Computed values

formula  case  method  remark  Pt 4f7/2 binding energy (referenced to the Fermi level, calibrated to one measured line) [eV]  Pt 4f7/2 binding energy shift relative to the substrate peak [eV]
bare Pt(111) slab  surface Pt atom (bonded to 9 Pt, and to Si of the adsorbate; 0.1 Å above the adsorbate-free surface's top heavy atom) beside reacted Si2H6 (split into 2 × SiH (on Pt) and 4 × H (on Pt)), 0.94 nm⁻² coverage  PBEsol ΔSCF on r2SCAN+rVV10 geometries  its lab check passed, but had no case like this; other products may be lower  71.39  0.32